{"formula": "α-cristobalite SiO2(101) with 4.9 single silanols per nm²", "case": "C atom (in C3H9OSi; bonded to 3 H and Si; one of 2 alike) of the adsorbed product of the step O-SiMe3* + H2O2 → O-SiMe2(OMe)* + H2O (earlier: SiMe3(NMe2) binds at O-H and loses NMe2 as HNMe2), coverage 0.61 per nm²", "xc": "r²SCAN ΔSCF on r²SCAN+rVV10 geometries", "remark": "not checked against measurements; the product may have lower forms", "C 1s binding energy shift vs. C bound to 3 H and Si in gas-phase DMATMS [eV]": 0.20}
{"formula": "hydroxylated monoclinic HfO2(-111), with 2.3 terminal OH and 2.3 bridging OH per nm²", "case": "C atom (bonded to 3 H and N; one of 6 alike) of intact adsorbed Al(NMe2)3, coverage 0.76 per nm²", "xc": "r²SCAN ΔSCF on r²SCAN+rVV10 geometries", "remark": "not checked against measurements", "C 1s binding energy shift relative to C bonded to 3 H and N in gas-phase Al(NMe2)3 [eV]": -1.35, "initial-state part of the C 1s shift (relative to C bonded to 3 H and N in gaseous Al(NMe2)3) [eV]": -0.04, "final-state (screening) part of the C 1s shift (relative to C bonded to 3 H and N in gaseous Al(NMe2)3) [eV]": -1.31}